Compound	Space group	Functional	Interband contribution to ε_2 at 0.5 eV	Interband contribution to ε_2 at 0.75 eV	Interband contribution to ε_2 at 1 eV	Interband contribution to ε_2 at 1.25 eV	Interband contribution to ε_2 at 1.5 eV	Interband contribution to ε_2 at 2 eV
Hf5ZnBi3	P63/mcm, #193	DFT-r2SCAN	63	51	41	34	30	22
VW4Mo	C2/m, #12	DFT-r2SCAN	25	25	34	34	31	24